{"formula": "SrPb2Te2Se", "sg": "No. 71", "xc": "DFT (PBEsol)", "hole eff. mass (directional harmonic avg.) [m_e]": 0.181, "VRH shear modulus G [GPa]": 23.26, "VRH-averaged elastic modulus E [GPa]": 59.41, "Poisson's ratio (Voigt–Reuss–Hill average)": 0.277, "polycrystalline longitudinal elastic wave velocity v_l [km s⁻¹]": 3.259}
{"formula": "TePCl", "sg": "No. 156", "xc": "GLLB-SC", "hole eff. mass (directional harmonic avg.) [m_e]": 0.981}
{"formula": "Cd2HgZnS4", "sg": "No. 6", "case": "-3% (001) biaxial strain", "xc": "DFT-LDA", "hole eff. mass (directional harmonic avg.) [m_e]": 0.278, "strain-induced change in total energy [meV atom⁻¹]": 11.56, "average of the two in-plane principal stresses (tension taken as positive) [GPa]": -2.654}
{"formula": "Pb2CdHgSe4", "sg": "No. 156", "xc": "DFT (PBEsol)", "hole eff. mass (directional harmonic avg.) [m_e]": 0.612}
{"formula": "CaAsS3", "sg": "No. 148", "case": "in the CaPS3 lattice", "xc": "r2SCAN+D3(BJ)", "hole eff. mass (directional harmonic avg.) [m_e]": 1.558}
{"formula": "K2Ti4O9", "sg": "No. 12", "case": "pressurized to 16 GPa", "xc": "HSE06 hybrid DFT", "remark": "doubtful", "hole eff. mass (directional harmonic avg.) [m_e]": 4.906}
{"formula": "Sb4TeSe3Cl4", "sg": "No. 156", "case": "-2.4% (0001) biaxial strain", "xc": "r2SCAN+D3(BJ)", "hole eff. mass (directional harmonic avg.) [m_e]": 0.896, "strain-induced change in total energy [meV atom⁻¹]": 5.449, "average of the two in-plane principal stresses (tension taken as positive) [GPa]": -1.303}
{"formula": "Ba3Sr2CdO6", "sg": "No. 5", "xc": "r2SCAN meta-GGA", "remark": "doubtful", "hole eff. mass (directional harmonic avg.) [m_e]": 4.401}
{"formula": "SrCaAl2O5", "sg": "No. 8", "xc": "WC", "remark": "doubtful", "hole eff. mass (directional harmonic avg.) [m_e]": 1.355}
{"formula": "defect chalcopyrite HgGa2Se4", "sg": "No. 82", "case": "[001] axis strained uniaxially by +1%", "xc": "GLLB-SC", "hole eff. mass (directional harmonic avg.) [m_e]": 0.300}
{"formula": "KLiNb2S6", "sg": "No. 146", "xc": "r2SCAN meta-GGA", "hole eff. mass (directional harmonic avg.) [m_e]": 0.800}
{"formula": "C9H5N", "sg": "No. 2", "case": "+1.5% (010) biaxial strain", "xc": "r2SCAN+rVV10", "remark": "doubtful: the cell may not be fully relaxed", "hole eff. mass (directional harmonic avg.) [m_e]": 3.254}
{"formula": "scheelite CaWO4", "xc": "DFT (PBEsol)", "remark": "doubtful", "hole eff. mass (directional harmonic avg.) [m_e]": 2.079}
{"formula": "TiCl2", "sg": "No. 42", "case": "biaxially strained by +1% in the (010) plane, cell otherwise fixed", "xc": "OFR2", "remark": "doubtful", "hole eff. mass (directional harmonic avg.) [m_e]": 0.895}
{"formula": "SiS2", "sg": "No. 140", "case": "in the SiSe2 lattice", "xc": "rev-vdW-DF2", "hole eff. mass (directional harmonic avg.) [m_e]": 2.001}
{"formula": "Sr2Si3O8", "sg": "No. 12", "xc": "r2SCAN meta-GGA", "remark": "doubtful", "hole eff. mass (directional harmonic avg.) [m_e]": 2.805}